DFT results

Compound	Symmetry	Case	Method	Remark	Formation energy [eV]
Al2Cu	P-3m1	neutral Al-on-Cu antisite, 27-atom cell, Al-rich	PBE	doubtful: it includes the strain energy of another functional's geometry	0.3
TiZrS4	P3m1	neutral Ti vacancy, 24-atom cell, from the pure elements	PET-OMat-S+D3(BJ) (machine-learned potential)	-	7.6
orthorhombic Ge1 Hf2 O8 Sn1	Immm	point defect Oᵢ[0], 36-atom supercell, elemental reference states	PBE	doubtful: it includes the strain energy of another functional's geometry	1.8
zinc-blende ZnO	-	point defect V(O)[0], supercell of 32 atoms, under zinc-rich conditions	r2SCAN+D4	-	0.8
monoclinic Ge1 O4 Si1	P2₁	point defect Siᵢ[0], 24-atom supercell, elemental reference states	rSCAN	doubtful: it includes the strain energy of another functional's geometry	0.8
15R-carborundum	-	point defect V(C)[0] (site 1 of 5), supercell of 40 atoms, under silicon-rich conditions	MACE-MPA-0 (machine-learned potential)	-	2.6
orthorhombic Ba1 H2 Te2 Ti1	Pmm2	point defect V(H)[0] (1-fold site), +0.75% biaxial strain in the (100) plane of the ordered structure, 24-atom supercell, referenced to the pure elements	PBE	-	0.2
InScO3	P63/mmc	neutral In-on-Sc antisite, 30-atom cell, from the pure elements	PBE	-	5.0